r2SCAN+SOC run on ZrCo2Ni (space group Cmcm) finished: orbital moment per Zr atom (M ∥ c) = 0.003 μ_B
r2SCAN+SOC run on LaMn12C6 (space group No. 166) finished: orbital moment per La atom (M ∥ c) = 0.003 μ_B, orbital moment of La for a-axis magnetisation = -0.006 μ_B